DFT results

## HfS₂:As (space group P-3m1) with As substituting 2.08% of S, [As_S] = 6.2×10²⁰ cm⁻³, bulk layered crystal, periodic array of neutral dopants, at the undoped r2SCAN+rVV10 lattice, no spin-orbit coupling
TASK on r²SCAN+rVV10 geometries results
remark: not checked against measurements; the valence band edge is ill-defined
calculated mean position of the lowest impurity band in the minority spin channel within the gap above E_VBM: 0.17 eV
calculated minimum energy of the lowest spin-minority impurity band in the band gap, measured from the valence band maximum: 0.09 eV
calculated top of the lowest minority-spin impurity band in the gap above the valence band edge: 0.33 eV
occupation of the lowest in-gap minority-spin impurity band: 100 %
share on As of the lowest minority-spin impurity band in the gap: 30 %
lowest minority-spin in-gap IB weight on As's neighbors: 19 %